According to RPBE on rescaled r2SCAN geometries, cleavage fracture on a (100) plane decorated with Be_Cu substitutional defects in cubic Cu (copper) [Fm-3m] (3.92 Be per nm² or 1 per 4 primitive cells of the plane, neutral cell, cut between atomic planes 1.79 Å apart) (remark: the same calculation in r2SCAN missed its lab check) has a change in the relaxed work of separation per Be atom (its segregation energy from the crystal to the new surface, negative if it embrittles) of 0.16 eV and a relative change in the relaxed work of separation (from the pure crystal's) of 3.7 %.